gaseous VMe, name: methylvanadium by ωB97M-V//ωB97X-D3(BJ) → ground state multiplicity M 5
gaseous Ni(acac)2⁺, cation of: bis(acetylacetonato)nickel by ωB97M-V//ωB97X-D3(BJ) (remark: a ground state's spin is unsure; spin-contaminated) → ground state multiplicity M 2
gaseous ZrH2⁺, cation of: zirconium dihydride by ωB97M-V//ωB97X-D3(BJ) → ground state multiplicity M 2
gaseous RuO(NH2NH)F3 by ωB97M-V//ωB97X-D3(BJ) → multiplicity of the most stable spin state 1
gaseous W(OH), name: hydroxotungsten by ωB97M-V//ωB97X-D3(BJ) (remark: a ground state's spin is unsure) → ground state multiplicity M 4
gaseous Ru(CH3C(CH2)C(CH2)CH2)(CO)3 by ωB97M-V//ωB97X-D3(BJ) → multiplicity of the most stable spin state 2
gaseous WI5⁻, anion of: tungsten pentaiodide by ωB97M-V//ωB97X-D3(BJ) → ground state multiplicity M 3
gaseous In(iPr)2⁻, anion of: diisopropylindium by ωB97M-V//ωB97X-D3(BJ) → ground state multiplicity M 1
gaseous FeCpH(CO), name: carbonyl(cyclopentadienyl)hydridoiron by ωB97M-V//ωB97X-D3(BJ) → ground state multiplicity M 3
gaseous TiHF, name: fluorohydridotitanium by ωB97M-V//ωB97X-D3(BJ) → ground state multiplicity M 3
gaseous Mg(NMe2)⁻, anion of: (dimethylamido)magnesium by ωB97M-V//ωB97X-D3(BJ) → ground state multiplicity M 1
gaseous RhF5⁻, anion of: rhodium pentafluoride by ωB97M-V//ωB97X-D3(BJ) → ground state multiplicity M 2
gaseous MnCp(OH)⁺, cation of: (cyclopentadienyl)(hydroxo)manganese by ωB97M-V//ωB97X-D3(BJ) → ground state multiplicity M 5
gaseous AsO, name: arsenic monoxide by ωB97M-V//ωB97X-D3(BJ) → ground state multiplicity M 2
gaseous Fe(dmamp)3, dmamp: 1-dimethylamino-2-methyl-2-propoxo by ωB97M-V//PBE0-D3(BJ) → electronic ground-state spin multiplicity 6
gaseous MoOCl⁻, anion of: chlorooxomolybdenum by ωB97M-V//ωB97X-D3(BJ) (remark: a ground state's spin is unsure) → ground state multiplicity M 3
gaseous As(tBu)⁺, rearranged, cation of: (tert-butyl)arsenic by ωB97M-V//ωB97X-D3(BJ) → ground state multiplicity M 2
gaseous ReF by ωB97M-V//PBE0-D3(BJ) (remark: a ground state's spin is unsure) → electronic ground-state spin multiplicity 5
gaseous MoCl(NCMe)2⁻, rearranged, anion of: bis(acetonitrile)chloromolybdenum by ωB97M-V//ωB97X-D3(BJ) (remark: spin-contaminated) → ground state multiplicity M 3
gaseous AlMe(OAc)⁻, anion of: (acetato)(methyl)aluminium by ωB97M-V//ωB97X-D3(BJ) → ground state multiplicity M 1
gaseous Ru(hfac)2, hfac: hexafluoroacetylacetonato by ωB97M-V//PBE0-D3(BJ) → electronic ground-state spin multiplicity 3
gaseous MoCpCl(CO), name: carbonylchloro(cyclopentadienyl)molybdenum by ωB97M-V//ωB97X-D3(BJ) → ground state multiplicity M 3
gaseous YCl2⁻, anion of: yttrium dichloride by ωB97M-V//ωB97X-D3(BJ) → ground state multiplicity M 1
gaseous TaMe⁻, anion of: methyltantalum by ωB97M-V//ωB97X-D3(BJ) → ground state multiplicity M 4